Calculated properties

Within r²SCAN+rVV10, the 189Os Mössbauer spectrum of La10Os2Br15 (P-1) is found to have an Os isomer shift relative to a ¹⁸⁹Ir source of -3.23 mm/s. Sr3Mg2Sb4 (C2/m) was studied in r²SCAN+rVV10, where its ε$_{2}$^inter(3 eV) equals 14 and its ε$_{2}$^inter(5 eV) equals 8.8. TlNpS2F (P21/m) was studied in r²SCAN+rVV10, where its average atomic basin volume of thallium from Bader analysis equals 30.8 Å3, its average atomic basin volume of neptunium from Bader analysis equals 18.9 Å3, its average atomic basin volume of sulfur from Bader analysis equals 30.5 Å3 and its average atomic basin volume of fluorine from Bader analysis equals 17.4 Å3. Within r2SCAN meta-GGA, rhombohedral ScZrMnNi$_{3}$ (R3m) is found to have a Drude plasma energy ħΩ_p of 3.56 eV, an RMS Fermi velocity of 2.97 ×10⁵ m/s, a ρ$_{0}$ × λ of 12.5 ×10⁻¹⁶ Ω m², a ħω_p,min of 3.35 eV, a maximum Drude plasma frequency of 3.66 eV and a product of bulk resistivity and mean free path (ρ$_{0λ}$) along the optimal axis of 11.9 ×10⁻¹⁶ Ω m². Within r²SCAN+U, tetragonal Ca$_{2}$NiF$_{6}$ (P4$_{2}$/mnm) is found to have a Ni 3d orbital occupancy per atom of 8.1, an occupied Ni 3d band centre relative to the VBM of -1.37 eV, a F 2p orbital occupancy per atom of 5.8 and an occupied F 2p band centre relative to the VBM of -2.48 eV. orthorhombic Mn$_{8}$Ge (Fmmm) was studied in r2SCAN meta-GGA, where its ρλ product along the least favorable axis equals 23.5 ×10⁻¹⁶ Ω m². Ruddlesden-Popper Ca$_{4}$Mn$_{3}$O$_{10}$ was studied in r²SCAN+U, where its net spin moment equals 0.00 μB per atom. Within r²SCAN+rVV10, triclinic C$_{8}$H$_{11}$ClCuN$_{2}$O$_{3}$S (P$\bar{1}$) is found to have a spin splitting between the valence band edges of 0.07 eV and an E$_{CBM}$(opposite spin) − E$_{CBM}$ of 1.59 eV.